Crystal & Method & Remark & Result \\
\hline
Al–Br bond scission in AlBr* to give Al* and Br* on Al-terminated Al$_3$Ti(110) & r2SCAN+rVV10//rev-vdW-DF2 & this method puts whole depositions too far uphill & ΔE$_{rxn}$ (species adsorbed separately) 0.28 eV \\
bond scission in CH$_2$NC* to give CH$_2$* and CN* on a β-Mo$_2$N(001) slab terminated by Mo and N atoms & harmonic transition-state theory on r2SCAN+rVV10//rev-vdW-DF2 & the same calculation in rev-vdW-DF2 missed its lab check on barriers; the program warned about an electronic state & lg(k$_{fwd}$/s⁻¹) at 200 °C 1.4; lg(k$_{fwd}$/s⁻¹) at 300 °C 3.6; lg(k$_{fwd}$/s⁻¹) at 400 °C 5.1 \\